Li2PrGe2 (space group I4/mmm, #139), (001) slab by RPBE (remark: on (001), next to Ge, Li and Pr) => Ea(N2(g) dissociative adsorption, RPBE) 1.26 eV, dissociation barrier of adsorbed N2 (RPBE) 1.61 eV, DFT-RPBE transition state energy for dissociative chemisorption of N2 1.26 eV, DFT-RPBE energy of side-by-side N2 dissociation products -0.51 eV
Sc6Ti20IrN27 (space group Fm-3m) by DFT-r2SCAN => cell volume per atom 9.9 A^3/atom
W4Si8O27 (space group P4, #75) by DFT-r2SCAN => shear modulus G 29 GPa, modulus of elasticity in tension 75 GPa
Pd3Au3Zn2Al4 (space group P1, #1) by DFT-r2SCAN => ΔHf -0.56 eV per atom
HfZr2WC4 (space group R-3m, #166) by DFT-r2SCAN => density 10.15 g/cm^3, E_compound − E_competing phases 63 meV atom⁻¹, cohesive energy 7.78 eV per atom, total DOS at the Fermi energy 0.24 per eV per atom
NiIr (space group Pnma, #62), (104) slab by DFT-r2SCAN => surface energy per unit area 2.34 J/m^2
L21 Pd2TiSn, (110) slab by DFT-r2SCAN => work function 4.42 eV
Ba2Ru3Ga8 (space group C2/m, #12) by DFT-r2SCAN => cell volume per atom 21.2 A^3/atom